Calculated properties

When the intermediate in the aqueous oxidation of the Si-Sn bond of SiH3-SnH3 (a cluster model of SiGeSn) by H2O2 (3 further explicit waters, etchant at 1 mol/L, multistep oxidation; at this point: with the bond broken and a new group on the center) is calculated with B3LYP-D4/C-PCM, the Si-Sn bond distance (bond to the leaving group) is 6.703 Å, the new Si–O bond length is 1.666 Å and the angle between the newly formed bond and the leaving-group bond is 11 deg.

When the fourth transition state in the aqueous cleavage of the Si-Sn bond of SiF3-SnH3 (a cluster model of SiGeSn) by HF (3 further explicit waters, etchant at 1 mol/L, associative path; at this point: H transfer) is calculated with B3LYP-D4/C-PCM, the Si-Sn bond distance (bond to the leaving group) is 4.703 Å and the magnitude of the imaginary vibrational frequency is 1235 cm-1.

We ran B3LYP-D4/C-PCM on the SiF3-SnH3 cluster model of SiGeSn at the third transition state of silicon–tin bond scission by HF2⁻ in water (3 further explicit waters, etchant at 1 mol/L, associative path; at this point: Si-Sn breaks) and found that its Si-Sn bond distance (bond to the leaving group) is 3.454 Å and its magnitude of the imaginary vibrational frequency is 36 cm-1.

We ran B3LYP-D4/C-PCM on the second intermediate in the cleavage of the Si–Sn bond of the SiGeSn cluster model Si(OH)3-SnH3 by OH⁻ in aqueous solution (3 further explicit waters, etchant at 1 mol/L, associative path; at this point: with the bond broken and a new group on the center) and found that its Si-Sn bond distance (bond to the leaving group) is 4.572 Å.